[HSE] monoclinic HfO2 (space group P21/c), Ag on Hf's site, charge 0, spin 1/2, about C1 symmetry, nucleus: Hf with 7 O at 2.04 to 2.26 Å, 2.1 Å from the atom with the most spin: net spin on the atom (in its Voronoi cell) = -0.007 electrons, net s spin on the atom (in its PAW sphere) = -0.001 electrons, net p spin on the atom (in its PAW sphere) = -0.001 electrons, net d spin on the atom (in its PAW sphere) = -0.009 electrons